Computed values

Within LAK with a full core hole on r2SCAN geometries, an O atom (neighbours Ga at 1.85 Å (which has 4 O), Ga at 1.90 Å (5 O), In at 2.11 Å (5 O); 2.6 Å from the defect) at an O vacancy (charge +2; the missing O was bonded to 3 Ga; nearest metals Ga at 1.8 Å, Ga at 2.1 Å, Ga at 2.8 Å, In at 3.1 Å and Ga at 3.5 Å) in amorphous In-Ga oxide (In:Ga = 1:2) (remark: such values missed their lab check; a learned potential made the glass) is found to have an O K-edge XANES onset shift (same atom, with defect minus without) of 0.28 eV and an E_centroid(with defect) − E_centroid(without defect) for the same atom's O K-edge absorption of 0.30 eV.

An O atom (neighbours Ga at 1.87 Å (which has 4 O), Zn at 1.89 Å (3 O), Zn at 2.06 Å (4 O), Zn at 2.12 Å (4 O); 3.26 Å from the defect) at an O vacancy (charge +2; the missing O was bonded to 2 Ga and 2 Zn; nearest metals Zn at 1.8 Å, Zn at 2.5 Å, Ga at 2.5 Å, Ga at 2.6 Å and Zn at 3.5 Å) in underdense amorphous InGaZnO₄ of density 5.24 g/cm³ was studied in LAK with a full core hole on r2SCAN geometries (remark: such values missed their lab check; a learned potential made the glass; includes a lasting rearrangement of the glass), where its O K-edge XANES onset shift (same atom, with defect minus without) equals -0.11 eV and its E_centroid(with defect) − E_centroid(without defect) for the same atom's O K-edge absorption equals 0.41 eV.

An O atom (of a hydroxyl; neighbours Zn at 2.06 Å (which has 4 O), In at 2.16 Å (5 O), In at 2.30 Å (6 O); H at 1.019 Å; 1.02 Å from the defect) at interstitial H (charge +1; as a hydroxyl; nearest metals Zn at 2.3 Å, Zn at 2.4 Å, In at 2.6 Å, In at 2.8 Å and In at 2.9 Å) in amorphous In-Zn oxide (In:Zn = 1:3) was studied in r2SCAN with a full core hole (remark: such values missed their lab check; a learned potential made the glass), where its O K-edge XANES onset shift (same atom, with defect minus without) equals 1.66 eV and its E_centroid(with defect) − E_centroid(without defect) for the same atom's O K-edge absorption equals 1.23 eV.

Within r2SCAN with half a core hole, an O atom (neighbours Ga at 1.76 Å (which has 3 O), In at 2.06 Å (6 O), Zn at 2.17 Å (5 O); 3.11 Å from the defect) at an O vacancy (charge +2; the missing O was bonded to 2 In and 2 Ga; nearest metals Ga at 2.4 Å, In at 2.5 Å, Ga at 2.6 Å, In at 2.9 Å and In at 3.6 Å) in amorphous indium gallium zinc oxide with an atomic ratio of In:Ga:Zn = 2:3:1 (remark: such values missed their lab check; a learned potential made the glass) is found to have an O K-edge XANES onset shift (same atom, with defect minus without) of -1.24 eV and an E_centroid(with defect) − E_centroid(without defect) for the same atom's O K-edge absorption of -0.22 eV.

Within r2SCAN with half a core hole, an O atom (of a hydroxyl; neighbours Ga at 1.93 Å (which has 4 O), Zn at 2.06 Å (4 O), In at 2.31 Å (6 O); H at 0.982 Å; 0.98 Å from the defect) at interstitial H (charge +1; as a hydroxyl; nearest metals Ga at 2.4 Å, Zn at 2.5 Å, Ga at 2.7 Å, Zn at 2.8 Å and In at 2.9 Å) in amorphous indium gallium zinc oxide with an atomic ratio of In:Ga:Zn = 1:1:2 (remark: such values missed their lab check; a learned potential made the glass) is found to have an O K-edge XANES onset shift (same atom, with defect minus without) of 2.31 eV and an E_centroid(with defect) − E_centroid(without defect) for the same atom's O K-edge absorption of 1.35 eV.

Within r2SCAN with half a core hole, an O atom (of a hydroxyl; neighbours Ga at 1.98 Å (which has 5 O), Zn at 2.08 Å (5 O), Zn at 2.25 Å (5 O); H at 0.983 Å; 0.98 Å from the defect) at interstitial H (charge +1; as a hydroxyl; nearest metals Zn at 2.5 Å, Ga at 2.5 Å, Zn at 2.5 Å, Zn at 2.6 Å and Ga at 2.8 Å) in amorphous Ga-Zn mixed oxide with a molar Ga-to-Zn ratio of 1:1 (remark: such values missed their lab check; a learned potential made the glass; includes a lasting rearrangement of the glass) is found to have an O K-edge XANES onset shift (same atom, with defect minus without) of 1.57 eV and an E_centroid(with defect) − E_centroid(without defect) for the same atom's O K-edge absorption of 1.12 eV.

Within r2SCAN with a full core hole, an O atom (of a hydroxyl; neighbours In at 2.26 Å (which has 6 O), In at 2.28 Å (7 O), In at 2.39 Å (6 O), In at 2.54 Å (6 O); H at 0.981 Å; 0.98 Å from the defect) at interstitial H (charge +1; as a hydroxyl; nearest metals In at 2.6 Å, In at 2.7 Å, In at 2.7 Å, Ga at 2.8 Å and In at 3.0 Å) in amorphous indium gallium zinc oxide with an atomic ratio of In:Ga:Zn = 3:2:1 (remark: such values missed their lab check; a learned potential made the glass) is found to have an O K-edge XANES onset shift (same atom, with defect minus without) of 2.06 eV and an E_centroid(with defect) − E_centroid(without defect) for the same atom's O K-edge absorption of 1.01 eV.

An O atom (neighbours In at 2.17 Å (which has 6 O), In at 2.20 Å (3 O), In at 2.23 Å (6 O), In at 2.34 Å (6 O); 3.5 Å from the defect) at an O vacancy (charge 0; the missing O was bonded to 3 In; nearest metals In at 1.7 Å, In at 1.8 Å, In at 2.8 Å, In at 3.3 Å and In at 3.7 Å) in amorphous In-Zn mixed oxide with a molar In-to-Zn ratio of 2:1 was studied in LAK with a full core hole on r2SCAN geometries (remark: such values missed their lab check; a learned potential made the glass), where its O K-edge XANES onset shift (same atom, with defect minus without) equals -0.43 eV and its E_centroid(with defect) − E_centroid(without defect) for the same atom's O K-edge absorption equals -0.22 eV.

An O atom (neighbours Zn at 1.96 Å (which has 4 O), Zn at 2.04 Å (4 O), Zn at 2.05 Å (4 O), In at 2.14 Å (5 O); 2.43 Å from the defect) at an O vacancy (charge +2; the missing O was bonded to 1 In and 3 Zn; nearest metals Zn at 1.8 Å, Zn at 2.0 Å, Zn at 2.2 Å, In at 2.4 Å and Ga at 3.5 Å) in amorphous indium gallium zinc oxide with an atomic ratio of In:Ga:Zn = 1:1:4 was studied in r2SCAN with half a core hole (remark: such values missed their lab check; a learned potential made the glass), where its O K-edge XANES onset shift (same atom, with defect minus without) equals -0.59 eV and its E_centroid(with defect) − E_centroid(without defect) for the same atom's O K-edge absorption equals -0.03 eV.

Within r2SCAN with half a core hole, an O atom (neighbours Ga at 1.83 Å (which has 4 O), Zn at 1.95 Å (4 O), In at 2.08 Å (6 O); 1.52 Å from the defect) at an O vacancy (charge +2; the missing O was bonded to 2 In and 1 Ga; nearest metals Ga at 2.2 Å, In at 2.3 Å, In at 2.4 Å, Zn at 3.0 Å and In at 3.0 Å) in amorphous indium gallium zinc oxide with an atomic ratio of In:Ga:Zn = 4:1:1 (remark: such values missed their lab check; a learned potential made the glass; includes a lasting rearrangement of the glass) is found to have an O K-edge XANES onset shift (same atom, with defect minus without) of 0.28 eV and an E_centroid(with defect) − E_centroid(without defect) for the same atom's O K-edge absorption of 0.51 eV.

An O atom (neighbours Ga at 1.89 Å (which has 4 O), Ga at 1.91 Å (5 O), Ga at 2.05 Å (5 O); 2.55 Å from the defect) at an O vacancy (charge +2; the missing O was bonded to 3 Ga and 1 Zn; nearest metals Ga at 1.9 Å, Ga at 2.3 Å, Zn at 2.5 Å, Ga at 2.8 Å and Ga at 3.0 Å) in amorphous Ga-Zn mixed oxide with a molar Ga-to-Zn ratio of 5:1 was studied in r2SCAN with half a core hole (remark: such values missed their lab check; a learned potential made the glass; includes a lasting rearrangement of the glass), where its O K-edge XANES onset shift (same atom, with defect minus without) equals 0.05 eV and its E_centroid(with defect) − E_centroid(without defect) for the same atom's O K-edge absorption equals -0.31 eV.

An O atom (neighbours Zn at 2.00 Å (which has 4 O), In at 2.12 Å (5 O), In at 2.17 Å (5 O), In at 2.42 Å (6 O); 2.68 Å from the defect) at an O vacancy (charge +2; the missing O was bonded to 2 In and 2 Zn; nearest metals Zn at 2.2 Å, Zn at 2.7 Å, In at 2.8 Å, In at 3.0 Å and Zn at 3.1 Å) in amorphous In-Zn mixed oxide with a molar In-to-Zn ratio of 1:2 was studied in r2SCAN with half a core hole (remark: such values missed their lab check; a learned potential made the glass), where its O K-edge XANES onset shift (same atom, with defect minus without) equals 0.14 eV and its E_centroid(with defect) − E_centroid(without defect) for the same atom's O K-edge absorption equals 0.16 eV.

Within r2SCAN with half a core hole, an O atom (neighbours Ga at 1.77 Å (which has 3 O), Zn at 1.98 Å (4 O), In at 2.10 Å (5 O); 3.03 Å from the defect) at an O vacancy (charge 0; the missing O was bonded to 1 In and 2 Ga; nearest metals Ga at 1.6 Å, In at 1.9 Å, Ga at 2.4 Å, Zn at 2.8 Å and In at 3.6 Å) in amorphous indium gallium zinc oxide with an atomic ratio of In:Ga:Zn = 1:2:1 (remark: such values missed their lab check; a learned potential made the glass) is found to have an O K-edge XANES onset shift (same atom, with defect minus without) of 0.01 eV and an E_centroid(with defect) − E_centroid(without defect) for the same atom's O K-edge absorption of 0.00 eV.

Within r2SCAN with half a core hole, an O atom (of a hydroxyl; neighbours Ga at 1.85 Å (which has 4 O), Ga at 1.87 Å (4 O); H at 1.053 Å; 1.05 Å from the defect) at interstitial H (charge +1; as a hydroxyl; nearest metals Ga at 2.2 Å, Ga at 2.4 Å, Ga at 2.6 Å, Ga at 3.1 Å and Zn at 3.3 Å) in amorphous Ga-Zn oxide (Ga:Zn = 2:1) (remark: such values missed their lab check; a learned potential made the glass) is found to have an O K-edge XANES onset shift (same atom, with defect minus without) of 2.17 eV and an E_centroid(with defect) − E_centroid(without defect) for the same atom's O K-edge absorption of 1.78 eV.

An O atom (neighbours Ga at 1.79 Å (which has 4 O), Ga at 1.88 Å (5 O), Ga at 2.21 Å (5 O); 3.57 Å from the defect) at an O vacancy (charge +2; the missing O was bonded to 1 In, 2 Ga and 1 Zn; nearest metals In at 2.4 Å, Ga at 2.5 Å, Zn at 2.7 Å, Ga at 2.8 Å and Zn at 3.2 Å) in amorphous indium gallium zinc oxide with an atomic ratio of In:Ga:Zn = 1:4:1 was studied in LAK with a full core hole on r2SCAN geometries (remark: such values missed their lab check; a learned potential made the glass; includes a lasting rearrangement of the glass), where its O K-edge XANES onset shift (same atom, with defect minus without) equals -0.36 eV and its E_centroid(with defect) − E_centroid(without defect) for the same atom's O K-edge absorption equals -0.12 eV.

An O atom (of a hydroxyl; neighbours Zn at 1.91 Å (which has 4 O), Zn at 2.01 Å (4 O), Zn at 2.09 Å (5 O); H at 0.993 Å; 0.99 Å from the defect) at interstitial H (charge +1; as a hydroxyl; nearest metals Ga at 2.3 Å, Zn at 2.4 Å, Zn at 2.4 Å, Ga at 2.7 Å and Zn at 2.7 Å) in amorphous In-Ga-Zn oxide (In:Ga:Zn = 1:3:2) was studied in r2SCAN with half a core hole (remark: such values missed their lab check; a learned potential made the glass), where its O K-edge XANES onset shift (same atom, with defect minus without) equals 1.62 eV and its E_centroid(with defect) − E_centroid(without defect) for the same atom's O K-edge absorption equals 1.38 eV.

Within r2SCAN with a full core hole, an O atom (neighbours Zn at 2.00 Å (which has 5 O), Zn at 2.02 Å (4 O), Zn at 2.16 Å (5 O), In at 2.18 Å (5 O); 2.75 Å from the defect) at an O vacancy (charge 0; the missing O was bonded to 3 In; nearest metals In at 1.8 Å, In at 1.9 Å, In at 2.2 Å, Zn at 3.4 Å and Zn at 3.5 Å) in amorphous In-Zn mixed oxide with a molar In-to-Zn ratio of 5:1 (remark: such values missed their lab check; a learned potential made the glass; it may ionize in a larger cell; includes a lasting rearrangement of the glass) is found to have an O K-edge XANES onset shift (same atom, with defect minus without) of -0.53 eV and an E_centroid(with defect) − E_centroid(without defect) for the same atom's O K-edge absorption of 0.04 eV.

An O atom (neighbours Zn at 1.83 Å (which has 4 O), Zn at 1.86 Å (4 O), Zn at 1.91 Å (4 O); 2.74 Å from the defect) at an O vacancy (charge +2; the missing O was bonded to 1 Ga and 2 Zn; nearest metals Ga at 2.4 Å, Zn at 2.7 Å, Zn at 2.7 Å, Zn at 2.7 Å and Zn at 2.8 Å) in amorphous Ga-Zn mixed oxide with a molar Ga-to-Zn ratio of 1:5 was studied in r2SCAN with a full core hole (remark: such values missed their lab check; a learned potential made the glass), where its O K-edge XANES onset shift (same atom, with defect minus without) equals -0.21 eV and its E_centroid(with defect) − E_centroid(without defect) for the same atom's O K-edge absorption equals 0.17 eV.

Within r2SCAN with a full core hole, an O atom (of a hydroxyl; neighbours Ga at 1.97 Å (which has 4 O), Zn at 1.98 Å (4 O); H at 0.979 Å; 0.98 Å from the defect) at interstitial H (charge +1; as a hydroxyl; nearest metals Zn at 2.3 Å, Ga at 2.4 Å, Ga at 2.8 Å, Zn at 3.0 Å and Zn at 3.1 Å) in amorphous Ga-Zn mixed oxide with a molar Ga-to-Zn ratio of 1:2 (remark: such values missed their lab check; a learned potential made the glass; includes a lasting rearrangement of the glass) is found to have an O K-edge XANES onset shift (same atom, with defect minus without) of 1.95 eV and an E_centroid(with defect) − E_centroid(without defect) for the same atom's O K-edge absorption of 0.58 eV.

Within r2SCAN with a full core hole, an O atom (neighbours Ga at 1.86 Å (which has 4 O), Ga at 1.87 Å (5 O), In at 2.05 Å (5 O); 3.35 Å from the defect) at an O vacancy (charge 0; the missing O was bonded to 1 In and 2 Ga; nearest metals Ga at 1.3 Å, Ga at 1.4 Å, In at 2.6 Å, Ga at 3.3 Å and In at 3.7 Å) in amorphous In-Ga mixed oxide with a molar In-to-Ga ratio of 1:5 (remark: such values missed their lab check; a learned potential made the glass) is found to have an O K-edge XANES onset shift (same atom, with defect minus without) of -0.16 eV and an E_centroid(with defect) − E_centroid(without defect) for the same atom's O K-edge absorption of 0.44 eV.

An O atom (neighbours In at 2.16 Å (which has 5 O), In at 2.16 Å (5 O), In at 2.26 Å (5 O), In at 2.27 Å (6 O); 2.71 Å from the defect) at an O vacancy (charge +2; the missing O was bonded to 3 In; nearest metals In at 2.1 Å, In at 2.3 Å, In at 2.4 Å, In at 3.0 Å and In at 3.2 Å) in amorphous indium gallium zinc oxide with an atomic ratio of In:Ga:Zn = 5:1:6 was studied in r2SCAN with a full core hole (remark: such values missed their lab check; a learned potential made the glass), where its O K-edge XANES onset shift (same atom, with defect minus without) equals -0.73 eV and its E_centroid(with defect) − E_centroid(without defect) for the same atom's O K-edge absorption equals 0.17 eV.

An O atom (neighbours Ga at 1.86 Å (which has 4 O), In at 2.23 Å (5 O), In at 2.26 Å (6 O), In at 2.59 Å (6 O); 2.4 Å from the defect) at an O vacancy (charge +2; the missing O was bonded to 3 In and 1 Ga; nearest metals In at 1.9 Å, In at 2.2 Å, Ga at 2.4 Å, In at 2.6 Å and In at 3.3 Å) in amorphous In-Ga mixed oxide with a molar In-to-Ga ratio of 3:1 was studied in r2SCAN with a full core hole (remark: such values missed their lab check; a learned potential made the glass), where its O K-edge XANES onset shift (same atom, with defect minus without) equals -0.42 eV and its E_centroid(with defect) − E_centroid(without defect) for the same atom's O K-edge absorption equals -0.66 eV.

Within LAK with a full core hole on r2SCAN geometries, an O atom (of a hydroxyl; neighbours Zn at 1.99 Å (which has 4 O), Zn at 2.04 Å (4 O), Zn at 2.10 Å (5 O); H at 0.966 Å; 0.97 Å from the defect) at interstitial H (charge +1; as a hydroxyl; nearest metals Zn at 2.3 Å, Zn at 2.4 Å, Zn at 2.4 Å, Zn at 2.5 Å and Zn at 2.9 Å) in amorphous In-Zn mixed oxide with a molar In-to-Zn ratio of 1:5 (remark: such values missed their lab check; a learned potential made the glass; includes a lasting rearrangement of the glass) is found to have an O K-edge XANES onset shift (same atom, with defect minus without) of 1.53 eV and an E_centroid(with defect) − E_centroid(without defect) for the same atom's O K-edge absorption of 1.04 eV.

Within LAK with a full core hole on r2SCAN geometries, an O atom (neighbours Zn at 1.90 Å (which has 4 O), In at 2.07 Å (5 O), In at 2.11 Å (5 O); 2.89 Å from the defect) at an O vacancy (charge +2; the missing O was bonded to 3 In and 1 Zn; nearest metals Zn at 2.1 Å, In at 2.5 Å, In at 2.6 Å, In at 2.8 Å and Zn at 3.1 Å) in amorphous indium gallium zinc oxide with an atomic ratio of In:Ga:Zn = 5:1:3 (remark: such values missed their lab check; a learned potential made the glass; includes a lasting rearrangement of the glass) is found to have an O K-edge XANES onset shift (same atom, with defect minus without) of -0.62 eV and an E_centroid(with defect) − E_centroid(without defect) for the same atom's O K-edge absorption of 0.15 eV.